Calculated properties

Within DFT-r2SCAN, cubic perovskite LaCoO3 is found to have a net moment of 0.00 μB per atom. In the lab, LaCoO3 (perovskite, pseudocubic) shows a saturation moment per atom of 0.7 μB (10 K, per Co, at 25 kOe in plane; epitaxial film, tensile-strained on SrTiO3/Si(100), SQUID magnetometry).